DFT results

With r²SCAN, we obtain for Be2AlGe2N5 (space group No. 4) a ΔEf of -0.93 eV/atom.

Calculations on GaTa3N6 (space group No. 5) with r²SCAN yield a ΔEf of -1.08 eV/atom.

With r²SCAN+rVV10, we obtain for Mn2VS3 (space group Pmmn) a crystallographic density Dx of 4.35 g/cm³, a decomposition energy (negative if stable) of 4 meV/atom and a crystal binding energy relative to isolated atoms of 4.69 eV/atom.

Calculations on Li2Mn2GaTe5(3-10) (space group No. 1) with r²SCAN yield a specific surface energy of 0.35 J m-2.

With r²SCAN, we obtain for TiMnCo4Ge2 (space group No. 38) a V/N of 12.0 Å^3/atom.

Calculations on NbV4CrAu2(110) (space group No. 115) with r²SCAN yield a WF of 4.14 eV.

Calculations on Na5LiB6O12 (space group P1) with r²SCAN yield a net spin moment of 0.00 μB per atom.

Calculations on TbHfTaN4 (space group No. 62) with r²SCAN yield a crystallographic density Dx of 10.46 g/cm³.